First-principles data

Ge(100)-(2×1), with one H on each dimer atom, gain peak (mostly the symmetric C-H stretch of CH3 bonded to Si) in the infrared difference spectrum (after less before, reacting groups only, field normal to the surface, 20 cm-1 line width) of the step Ge-H* + SiMe3(NMe2) → Ge-SiMe3* + HNMe2, 1.3 nm² cell
functional: r2SCAN+rVV10
remark: not checked against measurements; this method's intensities are noisy on Si and Ge, and weak ones by twofold or more; the product may have lower forms
IR intensity gain per cell, expressed as a single line of equal peak height: 5.2 km/mol

aqueous conversion of [Cu(C2H3O2)(H2O)] (linear, singlet, ligand bound by 1 carboxyl O) to [Cu(C2H3O2)(H2O)3] (tetrahedral, singlet, ligand bound by 1 carboxyl O), balanced by liquid water; ligand, in any protonation state: acetate
functional: LC-ωPBE-D3(BJ)/SMD//B3LYP-D4 with no outer waters
remark: not checked against measurements
standard Gibbs energy change at 25 °C: 34.8 kJ/mol